- monoclinic HfO₂, carbon–niobium defect pair (C_O–Nb_Hf): DFT (r2SCAN) (remark: C_O–Nb_Hf(+5) may not be converged) binding energy E_b (energy cost of separating the pair) for C_O⁺⁴ + Nb_Hf⁺¹ → (C_O-Nb_Hf)⁺⁵ -0.69 eV